First-principles data

ordered Ge0.75Si0.25 (#5), Ga at the Si position (next to 3 Ge and 1 Si), substituted fraction x = 1/6 by OFR2 (remark: doubtful: it includes the strain energy of another functional's geometry) -> ΔE_sub 0.4 eV
Sn4La3Ca3 (#38), Zr at the La position (site 1 of 2), substituted fraction x = 1/9 by AM05 (remark: doubtful: it includes the strain energy of another functional's geometry) -> ΔE_sub 1.4 eV
SnGe5SeTe5 (P1), Bi substituting for Ge (site 4 of 5), 1 in 10 by PBEsol (remark: doubtful) -> ΔE_sub 0.4 eV
tetragonal perovskite TiPbO3, Mg at the Ti position, substituted fraction x = 1/8 by PBEsol -> ΔE_sub 5.2 eV
L12 Ir3Ta, Ag at the Ir position, substituted fraction x = 1/24 by r2SCAN -> ΔE_sub 2.3 eV
Ag5Cu3 (Pmm2), Li substituting for Cu (site 2 of 2), 1 in 12 by PET-OMat-S (machine-learned potential) -> ΔE_sub -0.7 eV
Ga7P4As3 (#8), Ge at the As position (site 2 of 3), substituted fraction x = 1/9 by PET-OMat-S (machine-learned potential) -> ΔE_sub 1.1 eV
Hf2Ge (#140), Ru at the Hf position, substituted fraction x = 1/16 by LDA (remark: doubtful: it includes the strain energy of another functional's geometry) -> ΔE_sub 1.2 eV
Cu2BeSiTe4 (#121), Se at the Te position, substituted fraction x = 1/16 by MACE-MPA-0 (machine-learned potential) -> ΔE_sub -0.3 eV
ordered In0.25Ga0.75Se, Al at the Ga position (site 3 of 3) in a sheet, substituted fraction x = 1/12 by r2SCAN+rVV10 -> ΔE_sub -0.4 eV
ordered W0.2Mo0.8N (#187), C at the N position (site 3 of 3), substituted fraction x = 1/20 by PBEsol -> ΔE_sub 0.0 eV
ZrPbK2Te4 (#10), Ti at the Zr position, substituted fraction x = 1/4 by PET-MAD-S 1.6 (machine-learned potential) -> ΔE_sub 1.2 eV